DFT results

crystal, symmetry, functional, result
orthorhombic HfFeAl4, Pmma, r2SCAN, intraband plasma frequency 2.34 eV; Fermi-surface rms average of vF 2.97 ×10⁵ m/s; λ × ρ0 29.6 ×10⁻¹⁶ Ω m²; lowest Drude plasma frequency 1.77 eV; Drude plasma energy (maximum over directions) 2.69 eV; resistivity–mean free path product along the best axis 23.7 ×10⁻¹⁶ Ω m²
tetragonal Ti2MoNi9, P4/mmm, r2SCAN, spectral reflectance R(λ) at 450 nm 68 %; spectral reflectance R(λ) at 550 nm 66 %; spectral reflectance R(λ) at 633 nm 65 %; spectral reflectance R(λ) at 650 nm 65 %
orthorhombic SrMgAl, Imma, r2SCAN, interband part of Im ε(ω) at a photon energy of 0.5 eV 63; interband part of Im ε(ω) at a photon energy of 0.75 eV 46; interband part of Im ε(ω) at a photon energy of 1 eV 31; interband part of Im ε(ω) at a photon energy of 1.25 eV 26; interband part of Im ε(ω) at a photon energy of 1.5 eV 17; interband part of Im ε(ω) at a photon energy of 2 eV 14
tetragonal La2CuGaAl6, P4mm, r2SCAN, "resistivity × MFP, worst axis 39.7 ×10⁻¹⁶ Ω m²"
hexagonal NbTcSi, P-62m, r2SCAN, intraband plasma frequency 2.75 eV; Fermi-surface rms average of vF 2.27 ×10⁵ m/s; λ × ρ0 16.8 ×10⁻¹⁶ Ω m²; lowest Drude plasma frequency 2.21 eV; Drude plasma energy (maximum over directions) 3.60 eV; resistivity–mean free path product along the best axis 12.0 ×10⁻¹⁶ Ω m²
MnP-type FeP, Pnma, r2SCAN, net spin moment 0.0 μ_B/atom
tetragonal Tl2PbSiTe4, I-42m, r2SCAN with spin–orbit coupling, spin-splitting energy ΔE (VB) 0.00 meV; spin-splitting energy ΔE (CB) 0.00 meV
tetragonal CuGe2Te4, P-42m, r2SCAN+rVV10, unscreened Drude plasma energy 3.26 eV; lowest-energy plasmon 0.81 eV; width of the transparency window above the plasmon 0.00 eV; solar absorptivity of the opaque material 61 %; daylight transmission at 10 nm thickness 38 %; hyperbolic bandwidth 0.00 eV
tetragonal La2Ni3PdGa4, P-4m2, r2SCAN, volume per atom 18 A^3/atom
SrPuN2, R-3m, r2SCAN, conduction-band density-of-states effective mass 0.95 m_e; effective DOS Nc (T = 300 K) 2.3e+19 cm⁻³; ΔE to next CB (same spin) 0.23 eV; separation between Ec↑ and Ec↓ 0.44 eV; mh* 1.1 m_e; hole density-of-states effective mass 1.9 m_e
ScNi2Cu, P4/mmm, r2SCAN, electric field gradient Vzz at Sc 0.03 ×10²¹ V/m²; electric field gradient Vzz at Ni -3.83 ×10²¹ V/m²; EFG asymmetry parameter η at the Ni site 0.06; magnitude of CQ(Ni) 15.0 MHz; Ni NQR frequency ν_NQR (highest line) 7.50 MHz; electric field gradient Vzz at Cu -2.28 ×10²¹ V/m²
monoclinic CsZnGaBr4, P21/m, r2SCAN+rVV10 shifted to the HSE06 gap, "E_onset (direct absorption, α = 1/μm) 4.02 eV; theoretical E_onset − Eg 0.04 eV; E_onset (direct absorption, α = 10/μm) 4.48 eV; direct contribution to the absorption coefficient at 589 nm 0.00 per μm; photovoltaic efficiency limit of a 0.5 μm film from direct optical transitions 0.0 %"